Simulation summary

Task: estimate the r²SCAN result for a complex of Ti on the Si site and a native C interstitial (Ti_{Si}–C_{i}) in 4H-CSi (space group No. 186) (polytype 4H, total charge Q = -2, local symmetry Cs).
Answer: d(C–C) at the defect 1.456 Å and net spin magnetic moment 0 Bohr magnetons

Q: What does PBE0-D3(BJ)//ωB97X-D3(BJ) give for the gas-phase dissociative ionization e⁻ + SnH3Me → SnH2Me + H⁺ + 2 e⁻ (remark: not checked against measurements)?
A: The 0 K thermochemical limit for the reaction is 16.75 eV.

Q: What does r2SCAN on r2SCAN+rVV10 geometries give for a C atom (bonded to 3 H and Si; one of 3 alike) of intact adsorbed SiMe3(OMe) on hydroxylated monoclinic HfO2(-111), with 2.3 terminal OH and 2.3 bridging OH per nm² (coverage 0.76 per nm²) (remark: at best metastable, as a reacted form is lower)?
A: The Bader charge on C in the ground state is -0.71 e, the q_Bader(C) with the core hole (hole charge included) is -1.39 e, the change in adsorbate Bader electron population from the ground state to the core-hole state (overestimates electron transfer) is 0.09 and the range (max − min) of C 1s shifts over like atoms in the initial-state approximation is 0.36 eV.

Q: What does RPBE give for a pseudomorphic V overlayer on fcc Co(100) (remark: the same calculation in r2SCAN+rVV10 missed its lab check on wetting)?
A: The energy per atom to add ML 1, referenced to strain-free bulk metal (negative if wetting) is 0.20 eV, the film growth energy per atom for monolayer 2, referenced to the relaxed bulk metal is -0.15 eV, the film growth energy per atom for monolayer 3, referenced to the relaxed bulk metal is 0.13 eV, the Δγ for the first monolayer, bulk-metal reference is 0.52 J m-2, the Eb(1 ML) = (E_slab + N E_atom − EML/slab)/N is 4.63 eV and the E_buried − E_overlayer per film atom, for the first monolayer under the top substrate layer is -0.29 eV.

Task: estimate the RPBE//rev-vdW-DF2 result for AlHF2(ads) → AlF2(ads) + H(ads) on the Ru(0001) surface.
Answer: activation energy from the adsorbed reactant 0.07 eV and transition-state energy relative to the gas-phase reactant -1.71 eV

Q: What does r2SCAN-D4//ωB97X-D3(BJ) give for the Si(SiCl3)Cl + Cl⁻ channel of DEA to gaseous Si(SiCl3)Cl2 (remark: not checked against measurements)?
A: The 0 K thermochemical limit for the reaction is 0.18 eV.

Task: estimate the PBEsol ΔSCF on HSE06 geometries result for a Si atom (bonded to 3 O at 1.62 to 1.64 Å and 1 C at 1.87 Å; 3.2 Å from the defect's centre; 1.2 Å into the amorphous SiO2 from the interface at the C face (000-1) of 4H-SiC) at interstitial H (charge 0; spin moment 1 μB; 0.3 Å into the amorphous SiO2 from the interface at the C face (000-1) of 4H-SiC) in a stack of SiO2 on the polar faces of 4H-SiC (remark: atoms' shifts narrowly missed their lab check; one small model of the interface; the frozen core made Si's shifts 12% too large in test molecules).
Answer: initial-state contribution to the Si 2p core-level shift relative to the same atom without the defect 0.05 eV and core-hole screening contribution to the Si 2p shift with respect to the same atom in the absence of the defect -0.02 eV

Q: What does transition-state theory on rev-vdW-DF2//r2SCAN+rVV10 give for the reaction O-[C10H23Si]* + MoCl5 → O-MoCl4* + [C10H23Si]Cl at a full inhibitor layer of (dimethylamino)dimethyl(octyl)silane (bound by SiMe2(nOct)(NMe2) + H* → SiC10H23* + C2H7N; 2.7 per nm²), less one molecule per cell, on amorphous Al2O3 with 7.2 OH per nm² (1.11 nm² cell, gas at 10 Pa) (remark: not checked against measurements; an unconfirmed saddle; energies may be too low, as the slab itself rearranged; one patch of a glass that a learned potential made; the slab has a lower form; with estimated vibrations)?
A: The log k (base 10, k in s⁻¹) for the surface reaction from the adsorbed state at 400 °C is 3.8.